## Ru(cymene)(chd) adsorbed on Ru(0001) precovered with 5.7 CO per nm², 1.59 nm² cell, chd: 1,3-cyclohexadiene, cymene: p-cymene
rev-vdW-DF2 results
q_ads (Bader): 0.22 e
adsorption-induced work function shift Δφ: -1.46 eV
highest harmonic vibrational frequency of the adsorbate: 3098 cm-1